First-principles data

trigonal SrMg2N2 (space group P-3m1), sulfur incorporated on the nitrogen sublattice (S(N)), 1 in every 12 substituted by PBEsol0 (remark: doubtful) → total spin moment m_s of the cell 0.500 Bohr magnetons, highest spin moment of any atom 0.028 Bohr magnetons
orthorhombic ordered Mg0.4Zn0.6O (space group Imm2) by HSE06+D4 → theoretical largest energy gap near the Fermi level 3.225 eV, theoretical HOMO-LUMO energy gap ΔE_HL 3.225 eV; vs measured: Mg0.4Zn0.6O (alloy, wurtzite, P63mc): optical gap = 4.35 eV (film, 298 K, approximate, excitonic absorption edge, barrier layers, optical transmittance)
monoclinic K2Se3 (space group Cc), neutral selenium vacancy defect (Vac(Se)) (7-fold site), supercell of 30 atoms by r2SCAN → average outward breathing displacement of the defect's nearest neighbours -0.307 Å, largest host-atom relaxation distance 0.378 Å
orthorhombic Pt2Pd4GeSi2(110) surface (space group Amm2), 6.9 Å thick film by PBE → surface energy γ 1.3 J/m²
Zr2SnGeO8 (space group Immm) by LDA → effective mass of electrons 0.39 m₀
monoclinic HfSn2S5Se (space group Cm) by vdW-DF-cx → theoretical E_g^dir 0.954 eV
ScAgS2 (space group R3m), (11-20) surface, 3.7 Å film by SevenNet-0 (machine-learned potential) → surface energy γ 0.3 J/m²
monoclinic ordered Si0.5Ge0.5 (space group Pm) by PBEsol → lattice constant a 6.797 Å, b 3.934 Å, unit-cell parameter c 6.799 Å
orthorhombic Si3GeSn2(100) surface (space group Imm2), slab thickness 8.3 Å, H-passivated by HSE06 → VBM depth below vacuum 4.8 eV
CaAu2Cd, (110) thin film, ~7 Å thick, outermost Ca replaced by Ag by PBEsol → average distance from each atom to its closest neighbor 2.827 Å, thickness t measured between outermost atomic centres 4.571 Å, shortest interatomic distance between a substituted site and the remainder of the film 2.791 Å
wurtzite MgTe(10-10) surface (space group P63mc), 12.0 Å thick film by PW91 → EA 3.4 eV
rhombohedral SrTiO3 (space group R3m), neutral strontium vacancy defect (Vac(Sr)), supercell of 35 atoms by PBE (remark: doubtful) → total spin moment m_s of the cell 1.941 Bohr magnetons
B2 NiGa (space group Pm-3m), neutral gallium vacancy defect (Vac(Ga)), supercell of 32 atoms by PBE → electronic density of states near the Fermi level (within about 0.4 eV) 0.514 states/eV per atom
Cd2SeTe (space group P4/nmm), (100) surface, 8.3 Å film by WC → theoretical energy gap 1.0 eV
tetragonal ZrO2 by optB88-vdW (remark: doubtful) → reciprocal of the direction-averaged inverse hole effective mass 1.470 m₀
trigonal PtSeTe (space group P3m1), bromine incorporated on the selenium sublattice (Br(Se)), 1 in every 9 substituted by PET-OMat-S (machine-learned potential) (remark: doubtful: it includes the strain energy of another functional's geometry) → substitutional energy 0.3 eV